* Br₂IZr [Amm2, no. 38], bromine-site sulfur (SBr) (site 1 of 3), sublattice concentration 1/16: r²SCAN+D3(BJ) lattice parameter along the a axis 6.336 Å, unit-cell parameter b 12.45 Å, cell parameter along the c axis 6.889 Å, average bond length at the dopant site (2 nearest neighbors) 2.437 Å, ΔV/V (per-atom volumes) -1.424 %
* kesterite Cu2ZnSnSe4 [I-4]: r²SCAN lattice parameter along the a axis 5.703 Å, cell parameter along the c axis 11.37 Å [measured: a = 5.696, c = 11.385 Å (powder, XRD)]
* Ta3NbW4 [Pmmm], Sc substituting for Nb, 1 in 4: r²SCAN lattice parameter along the a axis 3.229 Å, unit-cell parameter b 4.570 Å, cell parameter along the c axis 9.145 Å, average bond length at the dopant site (8 nearest neighbors) 2.839 Å, ΔV/V (per-atom volumes) 0.490 %
* Br₄CoCu₂ [I4̄2m, no. 121]: HSE06 lattice parameter along the a axis 5.794 Å, cell parameter along the c axis 11.10 Å, theoretical density 4.505 g/cm³, mean nearest-neighbour distance 2.445 Å, separation of the closest pair of atoms 2.430 Å